With optB88-vdW, we obtain for rhombohedral ordered Sc0.5Ga0.5N in R3m a formation enthalpy of -1.2 eV/atom.
Calculations on orthorhombic BeCd2HgSe4 in Pmm2 with PBEsol+U (remark: doubtful) yield a m_h* (harmonic average over directions) of 0.152 m_0.
With DFT (PBEsol), we obtain for cubic Cu2Si in Fm-3m a density of states within about 0.2 eV of the Fermi energy of 0.365 states/eV per atom and a ⟨v_F⟩ of 10.67 10⁵ m/s.
With hybrid DFT (HSE06), we obtain for BaPdGe3 in I4mm (remark: without LO-TO splitting) a highest-frequency Γ mode without LO–TO splitting of 192 1/cm.
Calculations on tetragonal Zr2SiGeO8 in I-4m2 (+2% isotropic strain within the (110) plane) with DFT (r2SCAN) (remark: without LO-TO splitting) yield a highest-frequency Γ mode without LO–TO splitting of 944 1/cm.
Calculations on triclinic GaBr2I in P-1 with BEEF-vdW (remark: without LO-TO splitting) yield a highest-frequency Γ mode without LO–TO splitting of 300 1/cm.
Calculations on rhombohedral Ba2AgCu2 in R-3m with hybrid DFT (HSE06) yield a calculated bandgap of 0.0 eV.
Calculations on rhombohedral LaFClI in R3m (+1.5% isotropic strain within the (0001) plane) with TPSSh yield a calculated direct gap E_g,dir of 4.119 eV.
With Stillinger-Weber (force field), we obtain for rhombohedral HgZn5S4Te2 in R3 (remark: without LO-TO splitting) a highest-frequency Γ mode without LO–TO splitting of 432 1/cm.
With WC, we obtain for orthorhombic RuNiCu2Al4 in Pmmm a density of states within about 0.2 eV of the Fermi energy of 0.348 states/eV per atom.
With DFT (r2SCAN), we obtain for trigonal SrCd2O3 in P-3m1 a V/N of 14 Å3/atom.
With DFT (r2SCAN), we obtain for tetragonal SrCaIr2Si2 in P4mm a ρλ along the c-axis of 13.88 10⁻¹⁶ Ω m².
With DFT (PBEsol), we obtain for La4SiSeS2 in P2/m a ρ(300 K) of 27 uOhm cm.
With DFT (PBEsol), we obtain for tetragonal Zr2VSi2 in P4/mbm (remark: without LO-TO splitting) a highest-frequency Γ mode without LO–TO splitting of 450 1/cm.
Calculations on tetragonal ScAlPAs in P-4m2 with PET-OMAD-S (machine-learned potential) yield a C11 of 104.5 GPa, a C12 of 38.07 GPa, a C13 of 60.07 GPa, a C33 of 104.9 GPa and a C44 of -2.41 GPa.
With HSE03, we obtain for rhombohedral Zn2InN in R-3m a density of states within about 0.2 eV of the Fermi energy of 0.237 states/eV per atom and a ⟨v_F⟩ of 5.891 10⁵ m/s.